Within LAK on r²SCAN geometries, wz-CdS (P6_3mc) with I substituting on 6.25% of the S sites, 1.2×10²¹ cm⁻³ (periodic array of neutral dopants, at the undoped r2SCAN+rVV10 lattice, no spin-orbit coupling) (remark: not checked against measurements) is found to have a Fermi-surface band velocity as a fraction of the undoped band's, corrected for folding by the dopant superlattice of 0.97, a spectral weight of the unfolded band at the Fermi surface of 89 %, an I-projected weight of the band at EF of 1.8 % and a site-projected band weight at the Fermi surface (replaced atom, before doping) of 3.3 %. bulk SnO2 (P42/mnm) in which Se substitutes for 4.17 mol% of the Sn (dopant density 1.1×10²¹ cm⁻³) (periodic array of neutral dopants, at the undoped r2SCAN lattice, no spin-orbit coupling) was studied in r2SCAN (remark: not checked against measurements), where its conduction band velocity normalized to the undoped band's at the level one electron per dopant would reach (corrected for the dopant array's band folding) equals 0.91, its Bloch spectral weight of the unfolded CB where EF would lie if each dopant donated one electron equals 86 %, its fraction of conduction-band weight on selenium at the level one electron per dopant would fill to equals 2.5 % and its projected weight of the undoped conduction band on the atom to be replaced, at the level one electron per dopant would reach equals 2.2 %. Within r²SCAN on r²SCAN+rVV10 geometries, C-substituted 2H-MoS2 (P63/mmc, 2.08% of S replaced, N_C = 7.7×10²⁰ cm⁻³) (bulk layered crystal, periodic array of neutral dopants, at the undoped r2SCAN+rVV10 lattice, no spin-orbit coupling) (remark: not checked against measurements) is found to have a ratio of doped to undoped valence-band velocity, folding-corrected, at the level for one hole per dopant of 0.76, an unfolded VB spectral weight retention at the one-hole-per-dopant level of 81 %, a C-projected weight of the valence band at the energy reached by one hole per dopant of 1.9 % and a share of the band on the replaced atom before doping, valence band, at the level that one hole per dopant would reach of 0.7 %. Within r2SCAN, GaSb (F-43m) with C on 1.56% of the Sb sites (2.7×10²⁰ cm⁻³) (periodic array of neutral dopants, at the undoped r2SCAN+rVV10 lattice, no spin-orbit coupling) (remark: not checked against measurements) is found to have a Fermi-surface band velocity as a fraction of the undoped band's, corrected for folding by the dopant superlattice of 0.98, a spectral weight of the unfolded band at the Fermi surface of 97 %, a C-projected weight of the band at EF of 0.5 % and a site-projected band weight at the Fermi surface (replaced atom, before doping) of 1.2 %. Within LAK on r²SCAN geometries, MgZnO2 (space group 26, Pmc2₁) with an Ce concentration of 6.6×10²⁰ cm⁻³ on Mg sites (3.12% of them) (ordered alloy, periodic array of neutral dopants, at the undoped r2SCAN lattice, no spin-orbit coupling) (remark: not checked against measurements) is found to have a Fermi-surface band velocity as a fraction of the undoped band's, corrected for folding by the dopant superlattice of 0.96, a spectral weight of the unfolded band at the Fermi surface of 92 %, a Ce-projected weight of the band at EF of 6.5 % and a site-projected band weight at the Fermi surface (replaced atom, before doping) of 0.3 %. heavily Se-doped GaAlAs2 (P-4m2) with 1.56% substitution on the As sublattice (3.4×10²⁰ cm⁻³) (ordered alloy, periodic array of neutral dopants, at the undoped r2SCAN lattice, no spin-orbit coupling) was studied in LAK on r²SCAN geometries (remark: not checked against measurements), where its Fermi-surface band velocity as a fraction of the undoped band's, corrected for folding by the dopant superlattice equals 0.99, its spectral weight of the unfolded band at the Fermi surface equals 91 %, its Se-projected weight of the band at EF equals 2.7 % and its site-projected band weight at the Fermi surface (replaced atom, before doping) equals 0.6 %. MgZnO2 (Pmc21) with Mo on 3.12% of the Zn sites (6.6×10²⁰ cm⁻³) (ordered alloy, periodic array of neutral dopants, at the undoped r2SCAN lattice, site symmetry 1, no spin-orbit coupling) was studied in r2SCAN (remark: not checked against measurements; another form is close in energy, and other methods may prefer it), where its Fermi-surface band velocity as a fraction of the undoped band's, corrected for folding by the dopant superlattice equals 0.94, its spectral weight of the unfolded band at the Fermi surface equals 93 %, its Mo-projected weight of the band at EF equals 4.7 % and its site-projected band weight at the Fermi surface (replaced atom, before doping) equals 1.0 %. Within r2SCAN, In2O3 (Ia-3) with Ta on 1.56% of the In sites (4.8×10²⁰ cm⁻³) (periodic array of neutral dopants, site beside 6 O, at the undoped r2SCAN lattice, site symmetry 2, no spin-orbit coupling) (remark: not checked against measurements; another form is close in energy, and other methods may prefer it) is found to have a Fermi-surface band velocity as a fraction of the undoped band's, corrected for folding by the dopant superlattice of 0.99, a spectral weight of the unfolded band at the Fermi surface of 98 %, a Ta-projected weight of the band at EF of 0.3 % and a site-projected band weight at the Fermi surface (replaced atom, before doping) of 0.8 %.